Computed values

## Zn5S3SeTe in Imm2, -1.5% biaxial strain in the (001) plane, other dimensions held
r²SCAN results
mean NN distance: 2.376 Å
smallest first-neighbour distance of sulfur: 2.334 Å
distance from S to its farthest first-shell neighbor: 2.339 Å

## Ta2Nb2CN3 in P-6m2, +0.8% biaxial strain in the (0001) plane
AM05 results
remark: doubtful
D(E) averaged from about 0.2 eV below to about 0.2 eV above EF: 0.387 states/eV per atom

## HfGeSi2Se8 in P3m1
MACE-MPA-0 (machine-learned potential) results
average volume per atom: 52.0 Å3/atom

## cubic hafnium(III) nitride in Fm-3m, #225, same cell size and shape as TiN
PBEsol results
second-order elastic constant C44: 145.5 GPa
νH: 0.312
aggregate compressional wave velocity VP: 7.633 km/s
shear sound speed (polycrystalline): 3.988 km/s
ΘD (elastic): 631.6 K
experiment: unstrained HfN (NaCl type, Fm-3m): Debye temperature 291 K (298 K, diffraction, X-ray Debye-Waller factors); unstrained HfN (cubic, Fm-3m): Poisson's ratio 0.25

## orthorhombic K2AgBi in Cmcm, #63, uniaxial strain ε = -1.5% along [100]
PBEsol results
hole conductivity effective mass (directional harmonic mean): 1.261 m₀

## monoclinic MgPbGe2N4 in Cm, #8
LDA results
CBM effective mass: 0.55 m₀

## B4 magnesium monoxide, (11-20) plane strained biaxially by -3%
HSE06 results
calculated band gap Eg: 5.08 eV
experiment: unstrained MgO (magnesia, Fm-3m): band gap 7.8 eV

## rhombohedral Zr3PtS8 in R-3m, #166
PET-MAD-S 1.6 (machine-learned potential) results
Voigt–Reuss–Hill shear modulus: 24.65 GPa
Young's modulus E in the Hill approximation: 61.81 GPa
second-order elastic constant C11: 86.80 GPa
second-order elastic constant C12: 25.57 GPa
second-order elastic constant C13: 18.49 GPa
second-order elastic constant C33: 78.87 GPa

## trigonal SrBiSbO6 in P312, #149, pressurized to 20 GPa
r²SCAN results
hole conductivity effective mass (directional harmonic mean): 2.789 m₀

## B2 LaZn
PW91 results
remark: without LO-TO splitting
highest phonon wavenumber at q = 0 (without LO–TO splitting): 113 cm-1

## trigonal Ge5Si3 in P3m1, #156, uniaxial strain ε = -0.8% along [1-100]
PBE results
calculated smallest direct gap: 0.318 eV

## LiBiO3 in C2/c
PBE results
average volume per atom: 14.2 Å3/atom

## HfZrTi2O8 in C2/m, -1.5% uniaxial strain along [001]
CHGNet 0.3.0 (machine-learned potential) results
strain energy per atom: 1.083 meV per atom
uniaxial stress (tension positive): -1.924 GPa

## cubic SnSi7 in P-43m, #215, (001) plane strained biaxially by -1%
PET-OMAD-S (machine-learned potential) results
remark: without LO-TO splitting
highest phonon wavenumber at q = 0 (without LO–TO splitting): 484 cm-1

## orthorhombic HfTi3N2 in Pmn21, #31, (001) plane strained biaxially by +1.2%
PET-OMAD-S (machine-learned potential) results
average volume per atom: 13.0 Å3/atom

## monoclinic RbMnB3F12 in Cm, #8
PBE+U results
average volume per atom: 16.2 Å3/atom